{"compound": "hexagonal SSeSn", "space_group": "P6_3mc", "system": "point defect P_Se, at a (0001) biaxial strain of +0.75% (ordered structure's axes), site fraction 1/8", "method": "PBE+D3(BJ)", "M_tot per cell [Bohr magnetons]": 1, "maximum site-projected spin moment [Bohr magnetons]": 0.174}
{"compound": "trigonal indium gallium antimonide (InGaSb2)", "space_group": "P3m1", "system": "point defect Pb_Ga (site 1 of 3), 16.7% Pb doping", "method": "PBEsol", "remark": "doubtful", "M_tot per cell [Bohr magnetons]": 0.255, "maximum site-projected spin moment [Bohr magnetons]": 0.040}
{"compound": "rock-salt PbSe", "space_group": "Fm-3m", "system": "neutral point defect Va_Se, 32-site supercell", "method": "PBE", "remark": "doubtful: the moment doesn't fit the electron count, so bands are partly filled on this k-mesh", "M_tot per cell [Bohr magnetons]": 0.750, "maximum site-projected spin moment [Bohr magnetons]": 0.037}
{"compound": "rhombohedral gallium aluminum phosphide (Ga3Al4P7)", "space_group": "R3m", "system": "point defect Sn_P (site 4 of 7), 14.3% Sn doping", "method": "PBEsol", "remark": "doubtful", "M_tot per cell [Bohr magnetons]": 0.303, "maximum site-projected spin moment [Bohr magnetons]": 0.062}
{"compound": "trigonal indium gallium sulfide (InGa3S4)", "space_group": "P3m1", "system": "point defect Br_S (site 3 of 4), 1 in every 16 substituted", "method": "rev-vdW-DF2", "remark": "doubtful: the moment doesn't fit the electron count, so bands are partly filled on this k-mesh", "M_tot per cell [Bohr magnetons]": 0.556, "maximum site-projected spin moment [Bohr magnetons]": 0.050}
{"compound": "monoclinic beryllium zinc oxide (Be5ZnO6)", "space_group": "Cm", "system": "neutral point defect Va_Be (site 5 of 5), 36-site supercell", "method": "LDA", "remark": "doubtful", "M_tot per cell [Bohr magnetons]": 2}
{"compound": "Ge3BrI5", "space_group": "P3m1", "system": "In substituting for Ge (site 2 of 3), 8.33% In", "method": "rVV10", "remark": "doubtful: the moment doesn't fit the electron count, so bands are partly filled on this k-mesh", "M_tot per cell [Bohr magnetons]": 0.556, "maximum site-projected spin moment [Bohr magnetons]": 0.147}
{"compound": "monoclinic magnesium zinc oxide (Mg4ZnO5)", "space_group": "C2/m", "system": "point defect Li_Mg (site 1 of 2), 8.33% Li doping", "method": "PBEsol", "remark": "doubtful: the moment doesn't fit the electron count, so bands are partly filled on this k-mesh", "M_tot per cell [Bohr magnetons]": 0.716, "maximum site-projected spin moment [Bohr magnetons]": 0.073}
{"compound": "ScLaBiFeO6", "space_group": "R3", "system": "neutral F interstitial, 30-atom cell", "method": "r2SCAN+rVV10", "remark": "not the ground state", "M_tot per cell [Bohr magnetons]": 14, "maximum site-projected spin moment [Bohr magnetons]": 3.924}
{"compound": "monoclinic cesium mercury sulfide (Cs2HgS2)", "space_group": "P2_1/c", "system": "point defect Al_Hg, 1 in every 6 substituted", "method": "r2SCAN", "M_tot per cell [Bohr magnetons]": 1, "maximum site-projected spin moment [Bohr magnetons]": 0.095}
{"compound": "trigonal indium gallium telluride (InGa3Te4)", "space_group": "P3m1", "system": "neutral point defect Va_Ga (site 2 of 3), 32-site supercell", "method": "LDA", "remark": "doubtful", "M_tot per cell [Bohr magnetons]": 0.011, "maximum site-projected spin moment [Bohr magnetons]": 0.001}
{"compound": "trigonal Se", "system": "point defect Sb_Se, 1 in every 27 substituted", "method": "PBE+D3", "remark": "doubtful", "M_tot per cell [Bohr magnetons]": 0.000, "maximum site-projected spin moment [Bohr magnetons]": 0.000}
{"compound": "trigonal barium zirconium hafnium oxide (Ba3Zr2HfO9)", "space_group": "P-3m1", "system": "point defect In_Ba (site 2 of 2), 1 in every 6 substituted", "method": "MS2", "remark": "doubtful", "M_tot per cell [Bohr magnetons]": 0.125, "maximum site-projected spin moment [Bohr magnetons]": 0.057}
{"compound": "Ga2InN3", "space_group": "P3m1", "system": "neutral Ga vacancy (site 2 of 2), 24-atom cell", "method": "LDA", "remark": "doubtful: the moment doesn't fit the electron count, so bands are partly filled on this k-mesh", "M_tot per cell [Bohr magnetons]": 2.835, "maximum site-projected spin moment [Bohr magnetons]": 0.744}
{"compound": "rhombohedral lead bismuth titanium oxide (PbBi2TiO6)", "space_group": "R3", "system": "neutral point defect Li_i, 30-site supercell", "method": "rSCAN", "M_tot per cell [Bohr magnetons]": 1, "maximum site-projected spin moment [Bohr magnetons]": 0.179}
{"compound": "beta-Mg2O7P2", "space_group": "C2/m", "system": "point defect Ge_P, 25% Ge doping", "method": "PBE+D3", "M_tot per cell [Bohr magnetons]": 1, "maximum site-projected spin moment [Bohr magnetons]": 0.225}
{"compound": "gallium selenide (GaSe)", "system": "point defect Pb_Ga in a sheet, in-plane ε_xx = ε_yy = +2%, 1/18 substitution", "method": "PBEsol", "remark": "doubtful: the moment doesn't fit the electron count, so bands are partly filled on this k-mesh", "M_tot per cell [Bohr magnetons]": 0.500, "maximum site-projected spin moment [Bohr magnetons]": 0.061}
{"compound": "GeSi5N8", "space_group": "Pm", "system": "neutral N vacancy (site 5 of 8), 28-atom cell", "method": "PBE", "remark": "doubtful", "M_tot per cell [Bohr magnetons]": 0.467, "maximum site-projected spin moment [Bohr magnetons]": 0.099}
{"compound": "trigonal AlBNP", "space_group": "P3m1", "system": "neutral point defect Va_B, 36-site supercell", "method": "PBE+D3(BJ)", "remark": "doubtful", "M_tot per cell [Bohr magnetons]": 0.262, "maximum site-projected spin moment [Bohr magnetons]": 0.013}
{"compound": "Al4P3As", "space_group": "Cm", "system": "neutral P vacancy (site 3 of 3), 32-atom cell", "method": "HSE06", "remark": "doubtful", "M_tot per cell [Bohr magnetons]": 0.000, "maximum site-projected spin moment [Bohr magnetons]": 0.000}
{"compound": "trigonal MoSe4Te4W3", "space_group": "P3m1", "system": "neutral point defect Va_W (next to 6 Se), 36-site supercell", "method": "optB88-vdW", "remark": "doubtful: the moment doesn't fit the electron count, so bands are partly filled on this k-mesh", "M_tot per cell [Bohr magnetons]": 0.952, "maximum site-projected spin moment [Bohr magnetons]": 0.136}
{"compound": "Mg3ZnO4", "space_group": "Pm-3m", "system": "Cu substituting for Mg, 1 in 12", "method": "PBEsol", "M_tot per cell [Bohr magnetons]": 1, "maximum site-projected spin moment [Bohr magnetons]": 0.605}
{"compound": "rhombohedral aluminum vanadium nitride (Al3V3N8)", "space_group": "R3", "system": "point defect Sn_Al, 1 in every 6 substituted", "method": "rSCAN", "remark": "doubtful", "M_tot per cell [Bohr magnetons]": 1}
{"compound": "tetragonal lead molybdenum tungsten oxide (Pb2MoWO8)", "space_group": "I-4", "system": "neutral point defect H_i, 24-site supercell", "method": "PBE", "M_tot per cell [Bohr magnetons]": 1, "maximum site-projected spin moment [Bohr magnetons]": 0.741}